DFT results

titanium nitride (TiN), same cell size and shape as HfN
functional: DFT-LDA
density of states N(E) averaged over approximately EF ± 0.2 eV: 0.517 states/eV per atom
average Fermi velocity: 6.028 10⁵ m/s

NiAs-type MnSb
functional: GGA-PBEsol
density of states N(E) averaged over approximately EF ± 0.2 eV: 0.875 states/eV per atom
average Fermi velocity: 3.164 10⁵ m/s
near-EF spin polarization: -31.74 %
largest local spin magnetic moment μ_spin: 2.722 μB
observed: ordered moment = 3.3 μB (NiAs type, powder, for Mn, 293 K, magnetic form factor extrapolated to zero scattering vector, neutron diffraction)